Crystal; Space group; Method; Calculated energy band gap [eV]
K2PtP2; Cmcm; HSE06; 1.2